Computed values

At the rev-vdW-DF2 level, SiH2I2* → SiH2I* + I* on Si-terminated C54-TiSi2(111) with preadsorbed C6H6 at 1.7 nm⁻² (slab area 1.82 × 10⁻¹⁴ cm² per cell) (remark: the saddle has no imaginary mode on a rigid slab) shows a breaking I-Si bond distance at the TS of 3.53 angstrom, a q_Bader(ads) at the TS of -0.62 e and a zero-point energy contribution to the forward activation barrier of 0.00 eV.